DFT results

compound  symmetry  theory  reflectance (450 nm) [%]  reflectance (550 nm) [%]  reflectance (633 nm) [%]  reflectance (650 nm) [%]
SrGe5  Imma  DFT-r2SCAN  63  63  61  61